Formula	Symmetry	Functional	Bulk modulus [GPa]
trigonal ordered Ge0.875Sn0.125	No. 156	GFN1-xTB (tight binding)	67